- Sr₂BrCl₃ (P-4m2, tetragonal): DFT-PBEsol longitudinal wave velocity of the polycrystalline aggregate 3.912 km s⁻¹, transverse sound velocity v_t of the polycrystalline aggregate 1.907 km s⁻¹, Debye temperature from elastic constants 208.0 K
- Cs3BS2O (Pm): DFT (r2SCAN) density 2.477 g/cc, mean NN distance 2.298 Å, a 12.38 Å, lattice parameter b 4.812 Å, c lattice constant 12.56 Å, interaxial angle β in the conventional cell 118.7 °
- Li2NiO2 (R-3m): DFT-PBEsol formation energy per atom -1.29 eV atom⁻¹
- CaCdGa₃ (I-4m2, tetragonal): DFT (LDA) (remark: without LO-TO splitting) maximum zone-center phonon frequency (no LO-TO splitting) 260 cm⁻¹
- Cd2NF (I41/amd): hybrid DFT (HSE06) (remark: doubtful: it includes the strain energy of another functional's geometry) formation energy per atom -0.51 eV atom⁻¹
- BaCaAg₂Sn₂ (Imm2, orthorhombic): DFT (r2SCAN) (remark: without LO-TO splitting) maximum zone-center phonon frequency (no LO-TO splitting) 160 cm⁻¹
- TaVO₅ (P-1, triclinic): PBEsol+U (remark: doubtful: it includes the strain energy of another functional's geometry) ΔH_mix relative to Ta₂O₅ (C2/c) and V₂O₅ (C2/c) 19.98 meV/atom
- SrZn2GaGe (Imm2): HISS density of states within about 0.2 eV of the Fermi energy 0.161 states/eV per atom
- Sr2TiO4 (Pbam): DFT (r2SCAN) m_e* 1.84 m₀
- Zr₂MgIn (Cmmm, orthorhombic): MS0 density of states within about 0.2 eV of the Fermi energy 0.723 states/eV per atom, ⟨v_F⟩ 3.636 10⁵ m/s
- NaLi₂Sb (R3m, rhombohedral): DFT (LDA) volume per atom 23.1 Å^3/atom
- Rb₄HCl₂Br (P2/m, monoclinic), -0.5% uniaxial strain along [100]: vdW-DF3-opt1 volume per atom 34.1 Å^3/atom
- Nb5V (C2/m): DFT (r2SCAN) wavenumber of the lowest-lying optical phonon at the Brillouin zone centre (negative if imaginary) 114.3 cm⁻¹
- LaYCN₂O₂ (P3m1, trigonal): DFT-PBEsol (remark: doubtful) hole eff. mass (directional harmonic avg.) 1.837 m₀
- CuNi4AlP (P4/mmm), on the lattice of PdNi4AlP: DFT-PBEsol calculated band-gap energy 0.00 eV
- HfGe2 (Fddd): SOGGA density of states within about 0.2 eV of the Fermi energy 0.331 states/eV per atom